crystal  space group  system  measured  theory  remark  result
Li3MoO3F3  R3  at 1.5 GPa  -  DFT (r2SCAN)  -  lowest optical phonon at the zone centre (negative if imaginary) 169.1 cm⁻¹; mean electronic relative permittivity 2.878; long-wavelength refractive index (mean over directions) 1.696; birefringence (extraordinary less ordinary index) -0.137
L12 TiAl3  -  -  -  DFT (PBEsol)  -  lowest optical phonon at the zone centre (negative if imaginary) 262.2 cm⁻¹
Y2In2GaN5  R-3m, no. 166  in the Sc2In2GaN5 lattice  -  DFT (r2SCAN)  -  lowest optical phonon at the zone centre (negative if imaginary) 88.62 cm⁻¹; mean electronic relative permittivity 7.692; long-wavelength refractive index (mean over directions) 2.773; birefringence (extraordinary less ordinary index) -0.070
V2Cu3Ir3  P-6m2, no. 187  -  -  PET-MAD-S 1.6 (machine-learned potential)  -  lowest optical phonon at the zone centre (negative if imaginary) 79.61 cm⁻¹
Lu4SnC2Bi  P-6m2  -  -  DFT (r2SCAN)  -  lowest optical phonon at the zone centre (negative if imaginary) 38.58 cm⁻¹
Ca2Pb  Fm-3m, no. 225  -  -  DFT (r2SCAN)  -  lowest optical phonon at the zone centre (negative if imaginary) 130.1 cm⁻¹; mean lattice thermal conductivity at 300 K 4.274 W/(m K); mean lattice thermal conductivity at 300 K with a single isotope of each element 4.329 W/(m K)
AgPtCu  P4/nmm, no. 129  in the CoPtCu lattice  -  DFT (PBEsol)  -  lowest optical phonon at the zone centre (negative if imaginary) 85.07 cm⁻¹
CaSr3S4  P4/mmm  -  -  r2SCAN+D3(BJ)-ATM  -  lowest optical phonon at the zone centre (negative if imaginary) 65.19 cm⁻¹; mean electronic relative permittivity 4.373; long-wavelength refractive index (mean over directions) 2.091; birefringence (extraordinary less ordinary index) 0.001
GaAl2B2N5  Cm  +5.4% shear strain between [001] and [010]  -  PET-MAD-S 1.6 (machine-learned potential)  -  lowest optical phonon at the zone centre (negative if imaginary) 178.6 cm⁻¹
BaLuO6I  P312  +3% biaxial strain in the (0001) plane  -  MACE-MPA-0 (machine-learned potential)  -  lowest optical phonon at the zone centre (negative if imaginary) 77.19 cm⁻¹
ScTi3Ag4  I4mm, no. 107  in the Zr3ScAg4 lattice  -  DFT (r2SCAN)  -  lowest optical phonon at the zone centre (negative if imaginary) 54.93 cm⁻¹
TiTaMnNi  F-43m  -  -  PET-MAD-S 1.6 (machine-learned potential)  -  lowest optical phonon at the zone centre (negative if imaginary) 109.4 cm⁻¹
Sc2SiO5  I41/amd, no. 141  -  Sc2SiO5 (monoclinic C2/c): thermal conductivity = 7.5 W/(m K) (single crystal, 303 K, undoped)  DFT (r2SCAN)  -  lowest optical phonon at the zone centre (negative if imaginary) 113.2 cm⁻¹; mean lattice thermal conductivity at 300 K 10.32 W/(m K); lattice thermal conductivity across the c axis at 300 K 12.55 W/(m K); lattice thermal conductivity along the c axis at 300 K 5.865 W/(m K); mean lattice thermal conductivity at 300 K with a single isotope of each element 10.33 W/(m K)
Hg3ZnSTe3  R3m, no. 160  -  -  MACE-MPA-0 (machine-learned potential)  -  lowest optical phonon at the zone centre (negative if imaginary) 21.21 cm⁻¹
Zr4TiMoN6  P3m1, no. 156  -  -  SevenNet-0 (machine-learned potential)  -  lowest optical phonon at the zone centre (negative if imaginary) 66.27 cm⁻¹
Mg2Mn2SeTe3  P-4m2, no. 115  -  -  hybrid DFT (HSE06)  not the ground state  lowest optical phonon at the zone centre (negative if imaginary) 43.34 cm⁻¹